DFT results

1. lone rhenium adatom on suspended monolayer 1H-MoTe₂ with a molybdenum monovacancy: r2SCAN+rVV10 (remark: not checked against measurements; leaving the opening costs more) E_b for penetration through the sheet, from the most stable site 6.34 eV
2. one magnesium atom on an unsupported 1H-MoTe₂ monolayer with a pair of tellurium vacancies stacked directly above one another in the two faces: HSE06+rVV10 on r2SCAN+rVV10 geometries (remark: not checked against measurements; may not be converged; assumes that the spin changes freely; leaving the opening costs more; at its deepest site the atom has taken the place of one Mo, which it pushed off) E_b for penetration through the sheet, from the most stable site 1.09 eV
3. lone gallium adatom on suspended monolayer 1H-MoTe₂ with a molybdenum monovacancy: RPBE on r2SCAN+rVV10 geometries (remark: not checked against measurements; the highest hop lies on one face, not in the crossing; assumes that the spin changes freely; leaving the opening costs more) E_b for penetration through the sheet, from the most stable site 1.56 eV
4. one Pt atom on defect-free freestanding single-layer 1T-HfSe₂: r2SCAN+rVV10 (remark: not checked against measurements) E_b for penetration through the sheet, from the most stable site 1.50 eV